Crystal, Space group, Method, R(450 nm) [%], R(550 nm) [%], R(633 nm) [%], R(650 nm) [%]
Pu2ClF6, Immm, r2SCAN+U, 8, 9, 9, 9
HoCo3B2, P6/mmm, r²SCAN, 48, 52, 56, 56
Mn3Ni4Zn, R-3m, r²SCAN, 41, 46, 53, 53
Y6Ge3TeS2, C2/m, r2SCAN+rVV10, 34, 34, 38, 38
Sr2Zn5Sn, Cmcm, r²SCAN, 51, 61, 58, 57
Ta3GaN, Cmcm, r²SCAN, 52, 55, 56, 56
MgCu2Ga, Fm-3m, r²SCAN, 65, 58, 44, 39
Zr2MoIr, P4/mmm, r²SCAN, 56, 54, 55, 55